crystal; space group; case; method; remark; isotropic hf interaction constant a of ⁶⁹Ga [MHz]; ⁶⁹Ga anisotropic hyperfine parameter b (A∥ = a + 2b) [MHz]
wurtzite GaN; P63mc; Zn on Ga's site next to Zn on Ga's site, charge -1, spin 1/2, about Cs symmetry, nucleus: Ga with 4 N at 1.93 to 1.96 Å, 4.91 Å from the atom with the most spin, mean of 2 alike; DD-PBE0 on HSE06 geometries; the isotropic part lacks core polarization; -12.7; 2.87